Calculated properties

- wurtzite ZnO (space group P63mc), C on O's site, charge +4, C relaxed off the site, like an interstitial beside a vacancy, no free-carrier scattering, 1e20 defects/cm³: HSE06 (partly with r²SCAN force constants) + T-matrix and Boltzmann transport (remark: the same calculation in r2SCAN missed its lab check on dopants that give free carriers; the defect's scattering is probably a little low; from a small supercell, whose images affect the defect strongly; the longest shear waves are probably too slow; rough, as an atom is too loosely held to be harmonic; the force constants are rough) ⟨τph-def⁻¹⟩ at 0.5 THz 3.4 ns⁻¹, ⟨τph-def⁻¹⟩ at 1 THz 150 ns⁻¹
- α-cristobalite SiO2(101) with 4.9 single silanols per nm², band of the Si-O stretch of OH bonded to Si (mixed with the bend of OH bonded to Si; motion of the slab's own bonds; one mode per cell) at the reacting site before the step Hf-O-H* + Zr(NMe2)4 → Hf-O-Zr(NMe2)3* + HNMe2 (earlier: HfCl4 binds at O-H and loses Cl as HCl, then H2O replaces the grafted group's Cl with OH, releasing HCl (three times)), 1.6 nm² cell: GGA-PBEsol (remark: not checked against measurements) surface-normal component of the infrared intensity per cell 35 km/mol
- hydroxylated m-HfO2(-111) with 2.3 terminal and 2.3 bridging OH per nm², reaction O-H* + BH3 → O-BH2* + H2 (first ligand exchange), periodic cell with a 1.31 nm² cross section: r²SCAN+rVV10 (remark: this method missed its lab check on barriers; other bonds change too) energy barrier relative to the adsorbed reactants 0.80 eV, relative energy of the TS (separated reactants = 0) -1.23 eV, Ea,rev (from adsorbed products) 1.19 eV
- germanium, gallium–vacancy pair, energetically preferred configuration in each charge state: r²SCAN relaxation volume of the defect with charge 0 -12.6 Å^3, lower bound over defect orientations of the formation energy change per unit tensile biaxial strain in the (001) plane, defect charge 0 56 meV/%, biaxial strain coefficient of the defect formation energy ((001) plane, tensile positive), highest value over all orientations, charge state 0 108 meV/%, dE_f/dε for uniaxial stress ∥ [110] (ε > 0 in tension, q = 0, min. over orientations) 15 meV/%, strain sensitivity of the defect formation energy under [110] uniaxial tensile stress, signed maximum over orientations (q = 0) 82 meV/%
- HfO2/SiO2/Si0.75Ge0.25(001) (channel strained to Si), Si atom (bonded to 3 Si at 2.35 to 2.37 Å and 1 Ge at 2.39 Å; 3.9 Å from the defect's centre; 7.3 Å into the Si0.75Ge0.25 from the Si0.75Ge0.25/SiO2 interface at the channel's upper face) at a Si vacancy (charge 0; spin moment 2 μB; 7.3 Å into the Si0.75Ge0.25 from the Si0.75Ge0.25/SiO2 interface at the channel's upper face) in a stack: r²SCAN ΔSCF on HSE06 geometries (remark: atoms' shifts narrowly missed their lab check; one small model of the interface; the alloy is an ordered stand-in; the mean of any spin-split line; the frozen core made Si's shifts 12% too large in test molecules) Si 2p BE shift (reference: mean line position inside defect-free Si0.75Ge0.25) -0.13 eV
- cubic silicon (space group Fd-3m), Be_i at the Lomer dislocation, Burgers vector 1/2⟨110⟩, line along ⟨110⟩, glide plane (001), core structure: 5/7 ring, one defect per 15.4 Å of line: HSE06 on r²SCAN geometries (remark: not checked against measurements; the crystal between the cell's cores is strongly sheared) stable q (core site, EF − EV = Eg/2) 0.00 e, lowest-formation-energy charge state in the bulk crystal, EF at midgap 1 e, (+2/0) transition level above the bulk valence band maximum for the defect at the dislocation core 0.34 eV, bulk defect level (+2/+1) above Ev 0.42 eV, bulk defect level (+1/0) above Ev 0.89 eV
- wurtzite AlN (space group P63mc), Li on Al's site next to S on N's site, charge +1, spin 1, about Cs symmetry, nucleus: S with 3 Al at 2.22 to 2.25 Å and 1 Li at 2.27 Å, part of the defect, 3.03 Å from the atom with the most spin: HSE (remark: the isotropic part lacks core polarization) ³³S hfcc a_iso 26.2 MHz, b(³³S) [A∥ = a + 2b] 4.60 MHz
- H diffusion along the coincidence interface of Cu(111) with Si-terminated 3C-SiC(111), matched at 13:9 surface cells, rotated by 13.9°, SiC strained by -1.4% and -1.4%: GGA-PBEsol (remark: the same calculation in r2SCAN missed its lab check; an idealized interface) substitutional H energy relative to the most stable H site there 0.70 eV, energy difference between interstitial H and the most stable state of H there 0.00 eV
- gaseous AsH2(hmds), name: (bis(trimethylsilyl)amino)arsine: ωB97M-V without VV10//ωB97X-D3(BJ) permanent dipole moment 0.23 D
- reaction Co(tmeda)Cl2* → Co(tmeda)Cl* + Cl* on Si-terminated CoSi2(111), tmeda: tetramethylethylenediamine: harmonic transition-state theory on optB88-vdW//rev-vdW-DF2 (remark: the same calculation in rev-vdW-DF2 missed its lab check on barriers) 200 °C forward rate constant, log10(k/s⁻¹) 11.6, 300 °C forward rate constant, log10(k/s⁻¹) 11.8, 400 °C forward rate constant, log10(k/s⁻¹) 11.9, log10 of the reverse reaction rate per site in s⁻¹ at unit coverages and 300 °C 9.1, log10 of the fraction of gas-phase collisions with the surface that lead to reaction at 300 °C 0.0
- Hf(NH)Br2* + H* → Hf(NH)Br* + HBr* on HfN(100) (Hf/N termination): r²SCAN+rVV10//rev-vdW-DF2 (remark: the same calculation in rev-vdW-DF2 missed its lab check; freeing the products takes more than this barrier; the path's real top is probably higher; only an estimate, as no saddle converged; a reactant or product has no intact minimum) barrier height from the separately adsorbed reactants 2.97 eV
- SiHCl3(ads) → SiHCl2(ads) + Cl(ads) on TaSi2(10-12) (Si termination, I precoverage 6.5 nm⁻²), simulation cell of 1.53 nm² in the surface plane: rev-vdW-DF2 (remark: not checked against measurements; the surface itself rearranges; an adsorbed state may be short-lived; the layer rearranges into a higher form than its reference, and a lower one may exist; the search may have missed a lower arrangement of the layer) ΔrE for separately adsorbed species 1.13 eV
- gaseous Al(SH), name: (sulfanyl)aluminium: binary-encounter-Bethe (BEB) theory on G0W0 levels//ωB97X-D3(BJ) (remark: not checked against measurements) electron energy at the ionization cross section maximum 51 eV
- amorphous In-Ga-O with In:Ga = 2:1, O atom (bonded to 4 In; 3.25 Å from the defect) at an O vacancy (charge 0; the missing O was bonded to 3 In; nearest metals In at 1.7 Å, In at 2.0 Å, In at 2.2 Å, In at 3.2 Å and In at 3.3 Å): HSE06 on r²SCAN geometries (remark: such values missed their lab check; a learned potential made the glass) ¹⁷O quadrupole coupling constant (C_Q) -2.38 MHz
- GaF3(01-12) plus one GaF3 unit, ligand transfer F* + Si(CH3)4 → CH3* + SiF(CH3)3, which hands CH3 to the added Ga atom (originally bonded to 6 F), lateral cell area of 2.01 nm²: r²SCAN+rVV10 (remark: not checked against measurements) ΔE_ads before reaction (negative if bound) -1.07 eV, ΔEr between separated reactants and separated products, surface in its lowest-lying structure found -1.14 eV
- amorphous InGaZnO4 with 6.9 OH per nm², band of the antisymmetric C-H stretch of CH3 bonded to C (6 modes per cell) at the reacting site after the step O-H* + Si(OEt)4 → O-Si(OEt)3* + EtOH, 1.2 nm² cell: rev-vdW-DF2 (remark: such values missed their lab check in r2SCAN+rVV10; one small patch, and a learned potential made the glass; the product may have lower forms) mean harmonic wavenumber weighted by IR intensity 3005 cm⁻¹
- reaction Ti(CH3CH(CH3)O)2* → Ti(CH3CH(CH3)O)(CH3C(CH3)O)* + H* on Si/Ti-terminated Ti5Si3(0001): RPBE//rev-vdW-DF2 (remark: this method puts whole depositions too far uphill; the program warned about an electronic state) ΔrE for separately adsorbed species -0.55 eV
- amorphous HfO2 on monolayer WSe2, Se atom (bonded to 3 W at 2.50 Å; 3.5 Å from the defect's centre; 1.4 Å into the monolayer WSe2 from the other interface) at a Se vacancy (charge -1; spin moment 1 μB; 1.6 Å into the monolayer WSe2 from the interface) in a stack: PBEsol ΔSCF on HSE06+D3(BJ) geometries (remark: atoms' shifts narrowly missed their lab check; one small model of the interface) initial-state part of the defect-induced Se 3d BE shift (same atom, with vs. without the defect) -0.52 eV, final-state relaxation contribution to the Se 3d BE shift vs. the same atom with no defect 0.06 eV
- tetragonal niobium phosphide (space group I41md), freestanding 0.67 nm thick membrane with (100) surface orientation, made, 4 layers of atoms, upper face decorated with ordered oxygen adatoms at an areal density of 2.6 nm⁻²: r²SCAN (remark: magnetic here, unlike the bulk, perhaps spuriously; functionals differ widely on its moments) largest local magnetic moment on any atom 0.37 μB, lowest signed atom-resolved magnetic moment (positive along the largest moment) -0.08 μB, net magnetic moment per 17-atom cell (sum of atomic moments) 0.32 μB
- regular As-As bond + 2 H, near the Al2O3/In0.5Ga0.5As(001) interface, As-terminated, in In0.5Ga0.5As, 1.2 Å from the lower As-terminated In0.5Ga0.5As(001)/Al2O3 interface (no. 2): r²SCAN (remark: one site in one model; a lower state of another sort isn't counted; not checked against measurements) −ΔE for the capture of 2 free H atoms, with q = 0 before and after capture 5.19 eV, Eb relative to 2 isolated H atoms (Eb > 0 if bound), EF at the valence band maximum of In0.5Ga0.5As 5.19 eV, binding energy w.r.t. 2 gas-phase H atoms (positive when bound), mid-gap Fermi level of In0.5Ga0.5As 5.19 eV, binding energy relative to 2 free H atoms (positive if bound), Fermi level at the CBM of In0.5Ga0.5As 5.19 eV
- interstitial oxygen close to the interface of o-Hf0.5Zr0.5O2(100) with amorphous SiO2, 1.2 Å into amorphous SiO2 from interface 1, bonded to 1 O + 1 Si at charge +2 and to 1 Hf + 1 Si at charge -2: r²SCAN (remark: one site in one model; shallow levels aren't counted; includes a wider rearrangement of the stack; the defect moves or rebonds away from this site; its depth differs with its charge) stable charge state with the Fermi level at the VBM of orthorhombic Hf0.5Zr0.5O2 1 e, stable charge state with the Fermi level at the CBM of orthorhombic Hf0.5Zr0.5O2 -2 e
- cubic strontium titanium oxide, barium on the titanium site: r²SCAN with HSE06 band edges (remark: the host's gap is unsure; the carriers probably lie mostly on the host's atoms) ε(0/-2) − Ev 1.48 eV, Ec − ε(0/-2) 1.86 eV
- amorphous phase of In-Ga-Zn-O with 2:3:1 cation stoichiometry, O atom (bonded to 2 In and 1 Ga; 2.67 Å from the defect) at an O vacancy (charge +2; the missing O was bonded to 4 In; nearest metals In at 2.2 Å, In at 2.4 Å, In at 2.6 Å, Ga at 2.7 Å and In at 2.8 Å): r²SCAN (remark: not checked against measurements; a learned potential made the glass; without the cell's charged background, about 0.2 eV higher per unit of positive charge; with the core hole its sign may differ) initial-state ΔBE(O 1s) vs. the O mean in the defect-free film 0.04 eV, defect-induced initial-state shift in the O 1s binding energy of the same atom 0.32 eV
- amorphous phase of In-Ga-Zn-O with 1:3:6 cation stoichiometry, Zn atom (bonded to 4 O at 1.91 to 2.10 Å), sample 7, generated by quenching, no defect introduced: r²SCAN (remark: such values missed their lab check; a learned potential made the glass) C_Q (e²qQ/h) of ⁶⁷Zn 25.2 MHz, quadrupolar asymmetry 0.41
- gallium(III) nitride, pair made of calcium on the gallium site and silicon on the gallium site, charge state 0: r²SCAN Bader partial charge q on one nitrogen atom lying 3.5 Å from the defect center -1.62 e, Bader partial charge q on one nitrogen atom lying 3.7 Å from the defect center -1.67 e, Bader partial charge q on one gallium atom lying 4.1 Å from the defect center 1.62 e, avg. Bader charge (3 Ga sites, 4.2 Å from defect center) 1.61 e, Bader partial charge q on one gallium atom lying 4.8 Å from the defect center 1.61 e
- clean Cu(111), surface Cu atom (bonded to 9 Cu, and to Al of the adsorbate; level with the adsorbate-free surface's top heavy atom; one of 3 alike) beside the adsorbed product of the step AlMe2* → AlMe* + Me* (earlier: AlMe3 monomer dissociates at its bond to Me), 1.14 nm⁻² coverage: r²SCAN on r²SCAN+rVV10 geometries (remark: the product may have lower forms) Q_Bader of Cu (ground state) -0.34 e, Bader charge of Cu with the core hole (hole charge included) 0.18 e, CLS_max − CLS_min for Cu 2p3/2 over like atoms (initial state) 0.11 eV
- subsurface H interstitial in Ru(10-11), H coverage 15.1 atoms/nm² (10 per cell), most weakly bound atom at its most stable subsurface site within 2.15 Å of the surface, the rest staying adsorbed: r²SCAN+rVV10 on rescaled rev-vdW-DF2 geometries (remark: the same calculation in rev-vdW-DF2 missed its lab check on pure metals) energy referenced to hydrogen adsorbed on the surface 0.88 eV
- amorphous In-Ga-O with In:Ga = 1:5, O atom (neighbours Ga at 1.85 Å (which has 4 O), Ga at 1.86 Å (4 O), In at 2.16 Å (5 O)), defect-free, melt-quenched sample 2, broadened by 1 eV, energy scale aligned to the experimental peak of ZnO: r²SCAN with half a core hole (remark: not checked against measurements; a learned potential made the glass) O K-edge σ_abs at peak 1 of 4 1.08 Mb, oxygen K-edge photoabsorption cross section at peak 2 of 4 1.10 Mb, O K-edge XAS peak height (absolute cross section, 3rd of 4 peaks) 0.79 Mb, peak absorption cross section σ_peak at the oxygen K edge (4th peak out of 4) 0.42 Mb
- orthorhombic silicon carbodiimide nitride (space group Aea2), beryllium on the carbon site, using elemental reference phases for the atomic chemical potentials: rev-vdW-DF2 with HSE06 band edges (remark: not converged with the cell's size; not checked against measurements) defect formation enthalpy with the Fermi energy at midgap 1.94 eV, q minimizing the formation energy E_f(q) at EF = Eg/2 above the VBM -2 e
- pristine β-Mo2N(001), etch step *NH + HBr(g) → Br (on 3 Mo) + *NH-H (HBr splitting its H-Br bond; once the site has reacted with 1 HBr), lateral cell area of 1.44 nm²: rev-vdW-DF2//r²SCAN+rVV10 (remark: not checked against measurements; a barrierless path may exist; a higher saddle may lie on the way; a lower path may exist; its electronic state is in doubt; r2SCAN+rVV10's magnetism here may be an artefact; the saddle covers only a later part of the step; the saddle covers only part of the step; the surface is metastable, as it has a lower form) reverse reaction barrier 0.77 eV
- N-adsorbed NiSi(010) (7.1 atoms/nm² on the bare surface, Pnma setting with b shortest), lateral cell area of 1.13 nm²: RPBE//r²SCAN+rVV10 (remark: a rebuilt layer, which a real surface needn't reach; the starting surface has a lower form) WF 4.56 eV, modification-induced work function change, ΔΦ 0.01 eV
- one V atom on suspended single-layer h-BN with a 21.8° tilt GB made of 5-7 rings, N-N bonded, adsorption minimum, atom coming from beneath the sheet: r²SCAN+rVV10 (remark: this method missed its lab check) z coordinate relative to the sheet's mid-plane -2.40 Å